DFT results

TiN(111), with a full layer of O in the places of the next N, and H on one O in three versus methylated amorphous SiO2 (a model of SiOCH), with 2.8 Si-CH3 and 1.4 OH per nm², initial uptake of bis(ethylcyclopentadienyl)ruthenium after the inhibitor (dimethylamino)trimethylsilane (100 Pa; a layer with a one-molecule gap in each cell wherever it stays, which leaves SiOCH with none), precursor supplied at 10 Pa | transition-state theory on r2SCAN+rVV10 (no better than guessing on published processes) (remark: this method missed its lab check on sticking probabilities; first steps on ideal surfaces, not a film's selectivity; one patch of a glass that a learned potential made; the slab may have a lower form; this approach missed its lab check on selectivity; uptake on SiOCH may be too high; uptake on oxidised TiN is rough) | base-10 logarithm of the oxidized-TiN-to-SiOCH uptake rate ratio at 250 °C 4.3 | base-10 logarithm of the oxidized-TiN-to-SiOCH uptake rate ratio at 350 °C 2.8